B1 cadmium sulfide, C_S, 1 out of 16 by r²SCANh (remark: doubtful: the moment doesn't fit the electron count, so bands are partly filled on this k-mesh) -> theoretical largest spacing between adjacent energy levels near the Fermi level 0.569 eV, theoretical HOMO-LUMO gap 0.000 eV, net spin magnetization integrated over the cell 1.498 Bohr magnetons, largest local spin magnetic moment μ_spin 0.505 Bohr magnetons; vs experimental value: undoped CdS (phase not stated): band gap = 2.4 eV (bulk macrocrystals)
Hf2TiGe2 (P4/mbm) by HISS -> theoretical energy band gap 0.00 eV
MgYNiCu (F-43m), neutral Mg-on-Cu antisite, 32-atom cell by DFT-PBEsol -> N(E) within ~0.4 eV of EF 0.676 states/eV per atom
SnMoTe4 (P-6m2), neutral Sn_Te (next to 3 Sn), 24-atom cell, chemical potentials of the pure elements by rVV10 (remark: doubtful) -> E_form -0.36 eV
Hf2TiNi2 (Immm) by vdW-DF3-opt2 -> N(E) within ~0.2 eV of EF 1.044 states/eV per atom
Ba2ZnSi3 (Fmmm), neutral Si vacancy (site 1 of 2), 24-atom cell by DFT-HSE06 -> N(E) within ~0.4 eV of EF 0.433 states/eV per atom
K2NiF4-type Ba2ZrO4, Ag_Zr, 1 out of 5 by DFT-HSE06 (remark: doubtful: it includes the strain energy of another functional's geometry) -> substitution energy E_sub 12.75 eV
HfZrNb2N4 (P3m1), Bi substituting for Nb (site 1 of 2), 1 in 8 by DFT-HSE06 -> substitution energy E_sub 6.87 eV
Mg2ScSn3 (Cmmm), (100) surface, 4.5 Å film by DFT (LDA) -> WF 3.99 eV
Sc4Ge2Sb (I-42d), Ga_Sb, 1 out of 4 by DFT-HSE06 -> substitution energy E_sub 0.73 eV
GaAl5N5P (Cm) by DD-r²SCANH -> theoretical largest spacing between adjacent energy levels near the Fermi level 2.018 eV, theoretical HOMO-LUMO gap 2.018 eV
Hf3CSb (Cmcm), (100) facet, 5.2 Å thick by MS0 -> N(E) within ~0.2 eV of EF 0.849 states/eV per atom